Calculated properties

Calculations on a pair made of a substitutional carbon impurity at the boron site and a substitutional magnesium impurity at the boron site in hexagonal boron nitride (at the measured lattice, charge -1, spin 1/2, about C1 symmetry, nucleus: B with 3 N at 1.43 to 1.44 Å, 2.47 Å from the atom with the most spin) with HSE06 (remark: this charge is never the stable one; in a test radical the isotropic part was over 25% off the all-electron value) yield a principal ¹¹B hyperfine coupling constant of smallest magnitude of -0.61 MHz, a ¹¹B principal hyperfine component A2 (intermediate in magnitude) of 1.12 MHz, a largest-magnitude principal value of the ¹¹B hyperfine tensor of 4.50 MHz and a core spin-polarisation contribution to the ¹¹B Fermi contact term of -2.65 MHz.

Calculations on a pair made of a substitutional boron impurity at the silicon site and a substitutional nitrogen impurity at the oxygen site in tetragonal HfSiO4 (hafnium silicate) (I4_1/amd) (charge +3, spin 1/2, about C1 symmetry, nucleus: B with 4 O at 1.41 to 1.62 Å, part of the defect, 2.82 Å from the atom with the most spin) with HSE06 (remark: in a test radical the isotropic part was over 25% off the all-electron value) yield a principal ¹¹B hyperfine coupling constant of smallest magnitude of -0.44 MHz, a ¹¹B principal hyperfine component A2 (intermediate in magnitude) of -0.54 MHz, a largest-magnitude principal value of the ¹¹B hyperfine tensor of 2.38 MHz and a core spin-polarisation contribution to the ¹¹B Fermi contact term of -0.02 MHz.